DFT results

At the DFT-PBE level, PX-phase PbTiO₃ (-1% uniaxial deformation along [001]) shows a directionally averaged hole effective mass (harmonic mean) of 1.238 m₀, an energy relative to the unstrained structure of 0.644 meV per atom and a uniaxial stress (+ tensile, − compressive) of -1.365 GPa.
According to rev-vdW-DF2, monoclinic SnSi₃O₈ (No. 10) has a directionally averaged hole effective mass (harmonic mean) of 1.407 m₀.
At the PBE+U level, orthorhombic Pb₃Zr₂SnO₉ (No. 38) (in the unit cell of Pb₃Zr₂TiO₉) (remark: doubtful) shows a directionally averaged hole effective mass (harmonic mean) of 0.731 m₀.
At the revPBE+D3(BJ) level, monoclinic SnSi₂O₆ (No. 5) (-2.4% (100) biaxial strain) shows a directionally averaged hole effective mass (harmonic mean) of 2.519 m₀, an energy relative to the unstrained structure of 3.295 meV per atom and an average of the two in-plane principal stresses (tension taken as positive) of -1.797 GPa.
According to DFT-PBE, hexagonal BaLa₃Sb₃S (No. 187) has a directionally averaged hole effective mass (harmonic mean) of 0.318 m₀.
According to revPBE+D3(BJ), orthorhombic SiS₂ (2 GPa) has a directionally averaged hole effective mass (harmonic mean) of 1.216 m₀.
According to DFT-PBEsol, GaPO4 (I-4) (+3.6% uniaxial strain along [110], other dimensions held) (remark: doubtful) has a directionally averaged hole effective mass (harmonic mean) of 5.227 m₀.
At the rev-vdW-DF2 level, monoclinic ZrPtS₄ (No. 10) ((100) in-plane biaxial strain of -3%, no out-of-plane cell relaxation) shows a directionally averaged hole effective mass (harmonic mean) of 0.509 m₀, an energy relative to the unstrained structure of 19.66 meV per atom and an average of the two in-plane principal stresses (tension taken as positive) of -5.506 GPa.
According to revTPSS, rhombohedral Pb₃Zn₂S₃Se₂ (No. 160) has a directionally averaged hole effective mass (harmonic mean) of 0.668 m₀.
At the PBE+D3(BJ) level, LiAgF2 (R-3m) (-2% uniaxial strain along [1-100]) (remark: doubtful) shows a directionally averaged hole effective mass (harmonic mean) of 1.116 m₀.
At the DFT-PBEsol level, orthorhombic MgZnSn₄O₁₀ (No. 38) (-2% (001) biaxial strain) (remark: doubtful) shows a directionally averaged hole effective mass (harmonic mean) of 1.476 m₀.
At the AM05 level, Cs2PbGeI6 (P4/mmm) (at 3 GPa) shows a directionally averaged hole effective mass (harmonic mean) of 0.042 m₀.
According to DFT-PBEsol, monoclinic Ga₂PAs (No. 8) (+0.8% uniaxial deformation along [001]) has a directionally averaged hole effective mass (harmonic mean) of 0.169 m₀, an energy relative to the unstrained structure of 0.402 meV per atom and a uniaxial stress (+ tensile, − compressive) of 0.839 GPa.
According to DFT-PBEsol, SrAl2TiO6 (R32) has a directionally averaged hole effective mass (harmonic mean) of 1.334 m₀.
According to DFT-r2SCAN, tetragonal BaPbSr₂Hf₄O₁₂ (No. 139) (+1% (001) biaxial strain) (remark: doubtful) has a directionally averaged hole effective mass (harmonic mean) of 1.429 m₀ and an energy relative to the unstrained structure of 3.242 meV per atom.
According to mBJ, orthorhombic NaOH (No. 57) ((010) in-plane biaxial strain of +1.5%, no out-of-plane cell relaxation) (remark: doubtful) has a directionally averaged hole effective mass (harmonic mean) of 2.422 m₀.